monoclinic hafnium oxide, Br-for-O substitution, charge 0, spin 1/2, on the O site with 3 Hf at a mean 2.08 Å, about C1 symmetry, nucleus: Hf with 7 O at 2.05 to 2.24 Å, 3.47 Å from the atom with the most spin; hybrid DFT (HSE06) (remark: hardly checked against measurements for such a metal; the orbital term is left out, and may be large; the isotropic part lacks core polarization); principal ¹⁷⁷Hf hyperfine value (smallest in size) 8.19 MHz; principal ¹⁷⁷Hf hyperfine value (middle in size) 9.08 MHz; principal ¹⁷⁷Hf hyperfine value (largest in size) 9.36 MHz
the aqueous cleavage of the Al-As bond of AlCl2(H2O)-AsH2 (a cluster model of AlAs) by OH⁻, 3 further explicit waters, etchant at 1 mol/L, hydrolysis; ωB97M-V/SMD//B3LYP-D4 (remark: this method missed its lab check; the metal has fewer neighbors than in many solids, so may react far more easily than its film; the metal may hold too few waters; ωB97M-V's barriers on metals are below measured ones); Gibbs energy barrier at 25 °C (largest rise from the reactants or any minimum reached first) 36.1 kJ/mol; log10 of the Eyring rate per bond in s⁻¹ (25 °C, 1 mol/L of etchant) 6.5
oxidation of the Ge–Ge bond in the Ge model cluster GeH₂(GeH₃)-GeH₃ by aqueous H₂O₂, no further explicit waters, etchant at 1 mol/L, one-step oxidation; ωB97M-V/C-PCM//B3LYP-D4 (remark: this method missed its lab check; a closed shell was kept, though an open one is lower; probably too high, as this functional overestimates saddles with a long O-O bond); Gibbs energy of the transition state relative to the separated reactants (2 Ge-O bonds form, Ge-Ge breaks, O-O breaks and H transfer, 25 °C) 193.5 kJ/mol
bare Ge(100), with buckled dimers (p(2×2)), C atom (bonded to H and 2 C) of intact adsorbed hexafluoroacetylacetone (enol), coverage 0.78 per nm²; HSE06 ΔSCF on r²SCAN+rVV10 geometries (remark: its lab check passed, but had no case like this); core-level C 1s binding energy (from the vacuum level of the adsorbate-free surface, calibrated to one measured line) 289.38 eV
amorphous mixed oxide of indium, gallium and zinc in the atomic proportions 1:3:6, O atom (neighbours Ga at 1.93 Å (which has 4 O), Zn at 1.97 Å (4 O), Zn at 1.99 Å (3 O), In at 2.16 Å (5 O); 2.54 Å from the defect) at an O vacancy (charge +2; the missing O was bonded to 1 Ga and 3 Zn; nearest metals Zn at 2.0 Å, Zn at 2.5 Å, Zn at 2.8 Å, Zn at 2.8 Å and Ga at 3.0 Å), spectrum broadened by 1 eV, photon energies calibrated using the experimental ZnO peak; r²SCAN with half a core hole (remark: not checked against measurements; a learned potential made the glass; includes a lasting rearrangement of the glass); peak cross-section of the O K-edge absorption (1st of 2 peaks) 1.39 Mb; peak cross-section of the O K-edge absorption (2nd of 2 peaks) 0.50 Mb
amorphous In₂O₃ with an amorphous HfO₂ overlayer, O atom (bonded to 4 Hf at 2.05 to 2.64 Å; 3.0 Å from the defect's centre; 5.6 Å into the amorphous HfO2 from the other interface) at an O vacancy with added F (charge +1; 5.5 Å into the amorphous HfO2 from the interface) in a stack; r²SCAN ΔSCF on HSE06 geometries (remark: atoms' shifts narrowly missed their lab check; one small model of the interface; includes this model's interface dipole); core-level O 1s binding-energy shift (relative to the mean line inside the amorphous In2O3 without the defect) 0.20 eV
bare C54-TiSi2(001), recoil ejection of Si from the surface, kick along the outward normal to the Si atom, which has 4 Si-Ti and 3 Si-Si bonds to the surface and is outermost, 1.57 nm² cell at 0 K; r²SCAN+rVV10 on r²SCAN geometries (remark: not checked against measurements); frozen-atom removal energy (to take neutral Si far away with every atom frozen) 5.64 eV
zinc-blende gallium arsenide [F4̄3m], Sn-for-Ga substitution paired with an O-for-As substitution, charge +1, spin 1/2, about C3v symmetry, nucleus: Ga with 4 As at 2.45 to 2.46 Å, 8.11 Å from the atom with the most spin, mean of 3 alike; hybrid DFT (HSE06) (remark: this charge is never the stable one; the isotropic part lacks core polarization); principal ⁶⁹Ga hyperfine value (smallest in size) 9.02 MHz; principal ⁶⁹Ga hyperfine value (middle in size) 9.35 MHz; principal ⁶⁹Ga hyperfine value (largest in size) 13.7 MHz
Al₃Ru₂ [I4/mmm], boron trapped by the ruthenium vacancy, B coordination: 4 Ru + 1 Al, one Al atom shifted from Al site to Ru site; DFT (r2SCAN) (remark: rough, from a coarse k-mesh); relaxation volume 0.3 Å³
B_C + H near the 4H-SiC/SiO₂ interface (polar faces), 6.4 Å deep in 4H-SiC, interface 1, Si-face (0001) 4H-SiC/SiO₂; hybrid DFT (HSE06) (remark: one site in one model; the passivant doesn't stay bonded at the defect); net spin moment (charge state -2) 0.00 μB
amorphous Ga-Zn-O with Ga:Zn = 1:1, O atom (of a hydroxyl; neighbours Zn at 1.94 Å (which has 4 O), Zn at 2.05 Å (6 O); H at 0.975 Å; 0.97 Å from the defect) at interstitial H (charge -1; as a hydroxyl; nearest metals Zn at 2.2 Å, Zn at 2.5 Å, Ga at 2.7 Å, Ga at 2.8 Å and Ga at 3.0 Å); HSE06 on r²SCAN geometries (remark: such values missed their lab check; a learned potential made the glass; metals trap two of the electrons); quadrupole coupling C_Q of ¹⁷O -4.80 MHz; field-gradient asymmetry η 0.67
HfZrO4 [Pc], Al on Zr's site next to Ta on Hf's site, an ordered alloy, in its lowest form at each charge; hybrid DFT (HSE06) (remark: the supercell may bias an open shell's anisotropy; its two charges lie on unlike sites or axes; not checked against measurements); transition level above the valence band top at a hydrostatic volume change of -1.5% (0/-1) 4.964 eV; transition level above the valence band top at a hydrostatic volume change of +1.5% (0/-1) 4.924 eV; transition level above the valence band top at -2% biaxial strain in the (001) plane (0/-1) 4.924 eV; transition level above the valence band top at -1% strain under uniaxial stress along [100] (0/-1) 4.876 eV; transition level above the valence band top at +1% strain under uniaxial stress along [100] (0/-1) 5.006 eV
gas-phase abstraction reaction between Co(acac)2 and OH producing Co(CH$_3$C(O)CHC(CH$_2$)O)(acac) plus H$_2$O, acac: acetylacetonate; transition-state theory with Eckart tunneling on r²SCAN-D4//ωB97X-D3(BJ) (remark: not checked against measurements); log10 of the rate constant in cm³ molecule⁻¹ s⁻¹ (100 °C, high-pressure limit) -9.3; log10 of the rate constant in cm³ molecule⁻¹ s⁻¹ (200 °C, high-pressure limit) -9.6; log10 of the rate constant in cm³ molecule⁻¹ s⁻¹ (300 °C, high-pressure limit) -10.0; log10 of the rate constant in cm³ molecule⁻¹ s⁻¹ (400 °C, high-pressure limit) -10.3
amorphous Al2O3 on amorphous SiO2, Al atom (bonded to 4 O at 1.70 to 1.89 Å; 2.9 Å from the defect's centre; 3.2 Å into the amorphous Al2O3 from the interface) at an O vacancy with added 2 H (charge +2; 0.4 Å into the amorphous Al2O3 from the interface) in a stack; PBEsol ΔSCF on HSE06 geometries (remark: atoms' shifts narrowly missed their lab check; one small model of the interface; includes a wider rearrangement of the stack; the frozen core made Al's shifts 12% off in test molecules); core-level Al 2p binding-energy shift (relative to the same atom without the defect) 2.05 eV; initial-state part of the Al 2p shift (relative to the same atom without the defect) 2.13 eV; final-state (screening) part of the Al 2p shift (relative to the same atom without the defect) -0.08 eV
N dangling bond (backed by two Si) with Se in place of the N near the interface of nitrided SiO2 on Si0.75Ge0.25(110) strained to Si, 0.2 Å deep in Si₀.₇₅Ge₀.₂₅, measured from interface 2; DFT (r2SCAN) (remark: one site in one model; the defect moves or rebonds away from this site; not checked against measurements); passivation reaction energy (negative if exothermic) exchanging atoms with trigonal Se and N2 molecules (Fermi level at mid-gap of Si0.75Ge0.25) 0.92 eV
tetragonal MoSi₂(110) surface (Mo/Si-terminated) containing one Sb-on-Si point defect at a depth of 4.5 Å; rev-vdW-DF2 (remark: this method missed its lab check on pure metals); substitution energy (Sb taken from gaseous SbH3 minus 3/2 H2, Si returned to solid Si) 0.60 eV
amorphous GeS2, reaction S-S + CH3OH → S-OCH3 + H-S of one molecule with one S-S bond, at one 2.05 Å bond picked as typical, with the attacked S bonded to 1 S and 1 Ge, and the leaving S to 1 S and 1 Ge at an angle of 101° to the bond; PBE0-D3(BJ) on r²SCAN+rVV10 geometries (remark: the same calculation in r2SCAN+rVV10 missed its lab check on reaction energies; a learned potential made the glass); reaction energy (from the free gas and the empty glass, negative if favourable) 0.76 eV
wurtzite gallium nitride, Pb-for-Ga substitution, charge state -1, free-carrier scattering neglected, directionally averaged; r²SCAN + T-matrix and Boltzmann transport (remark: this method missed its lab check on dopants that give free carriers; the defect's scattering is probably a little low); threshold defect concentration (lowering the lattice thermal conductivity at 300 K by 10%) 1.5e+18 cm⁻³; threshold defect concentration (lowering the lattice thermal conductivity at 300 K by 50%) 3.4e+19 cm⁻³
InGaZnO4 [P2/m], Ga on Zn's site next to Li on Zn's site, Ga and Zn ordered in rows, charge +1, spin 1/2, about C1 symmetry, nucleus: O with 2 Ga at 1.85 to 2.12 Å and 2 Zn at 2.05 to 2.06 Å, 2.62 Å from the atom with the most spin; PBEsol on HSE06 geometries; isotropic ¹⁷O hyperfine coupling a -1.51 MHz; axial ¹⁷O hyperfine coupling b (A∥ = a + 2b) -13.5 MHz; quadrupole coupling eQVzz/h of ¹⁷O -2.89 MHz; net spin on the atom (in its Voronoi cell) 0.080 electrons
gaseous AlCl(NH2), name: amidochloroaluminium; G0W0@ωB97X-D3(BJ)//ωB97X-D3(BJ) (remark: not checked against measurements); binding energy of occupied level 1 (counted from the highest, with levels of like energy grouped) 8.6 eV; binding energy of occupied level 2 (counted from the highest, with levels of like energy grouped) 10.4 eV; binding energy of occupied level 3 (counted from the highest, with levels of like energy grouped) 12.0 eV; binding energy of occupied level 4 (counted from the highest, with levels of like energy grouped) 13.2 eV; binding energy of occupied level 5 (counted from the highest, with levels of like energy grouped) 13.5 eV; binding energy of occupied level 6 (counted from the highest, with levels of like energy grouped) 15.1 eV
amorphous In₂O₃, In atom (with a share of the trapped electrons; neighbours O at 2.11, 2.15, 2.24 and 2.38 Å; nearest metal In at 3.15 Å; 2.01 Å from the defect) at an O vacancy (charge 0; the missing O was bonded to 4 In; nearest metals In at 2.0 Å, In at 2.1 Å, In at 2.3 Å, In at 2.8 Å and In at 3.4 Å); DFT (r2SCAN) (remark: a learned potential made the glass; the structure isn't a minimum in HSE06; it may ionize in a larger cell); gain of s electrons in the atom's sphere (relative to the same atom without the defect) 0.13
an extra Ge atom in hydrogenated amorphous carbon (a-C:H) with 36% H, Fermi level at mid-gap; DFT (r2SCAN) (remark: not checked against measurements; the glass is a bond-switching model; no lower charge was tried); most stable charge state 0.00 e
surface reaction CH₃CH₂OH* → CH₃CHOH* + H* over Ru(0001) in the presence of 2.5 adsorbed acac groups per nm², 1.59 nm² cell, acac: acetylacetonate; rev-vdW-DF2 (remark: this method missed its lab check on clean surfaces' barriers; the clean surface's cell may differ in width); energy of the transition state less that on the clean surface, both relative to the gas 0.21 eV
Ge at the Σ5 (210)[001] symmetric tilt grain boundary in fcc Rh, substituting for Rh 1.8 Å from the boundary plane, one solute atom per 0.81 nm²; DFT (r2SCAN) (remark: this method missed its lab check); segregation energy from a substitutional site in bulk Rh (negative if bound) -0.12 eV